Calculated properties

compound; space group; system; method; remark; electron affinity [eV]; experimental value
2H-tungsten ditelluride; -; nanosheet, 4 layers; DFT (PBE); -; 2.89; -
(10-10) trigonal Sc2InAl3N6 surface; P31m; 9.8 Å film; DFT (PBE); -; 2.23; -
BN; P-6m2; sheet, 2 layers; HSE06 hybrid DFT; doubtful; 0.97; BN (cubic, F-43m): electron affinity = -0.3 eV
(010) monoclinic Hg2ZnSSe2 surface; Cm; 6.3 Å film; DFT (PBE); -; 4.53; -
rhombohedral zinc chloride (ZnCl2); R-3m; nanosheet, 4 layers; PBE+D3(BJ); -; 3.50; -
Zn2STe; R3m; (11-20) surface, 6.2 Å film; PBE+D3; -; 3.23; -
(11-20) trigonal InGaSb2 surface; P3m1; 6.8 Å film; vdW-DF-cx; -; 4.24; -
trigonal InGaSe2; P-3m1; nanosheet, 3 layers; DFT-LDA; doubtful; 5.08; -
Sb4AsTe4Br; -; neutral Te vacancy defect (Vac(Te)) (site 1 of 4) in a sheet, 20-atom cell; HSE06@PBE; doubtful; 4.99; -
zirconium disulfide (ZrS2); -; nanosheet, under -0.75% of biaxial strain in its plane; DFT (PBEsol); -; 5.39; -
(100) tetragonal Ga3Al2As3Sb2 surface; I-4m2; 4.2 Å film; DFT (PBE); -; 4.00; -
monoclinic ZrPtSe4; P2/m; nanosheet, 2 layers; PBE+D3(BJ); doubtful: the cells may differ in a second way, such as a distortion that only some of them made, so their differences needn't come from the stated change; 4.78; -
(010) gamma-aluminum hydride surface; -; 3.7 Å film; HSE03; -; 2.66; -
lautite (CuAsS); Pnma; (100) surface, 5.6 Å film; BLYP; -; 3.94; -
hexagonal WSeTe; P63mc; nanosheet, 1 layer; HSE06 hybrid DFT; doubtful; 3.71; -
(11-20) rhombohedral CdHgTe2 surface; R3m; 7.1 Å film; rSCAN; -; 4.14; -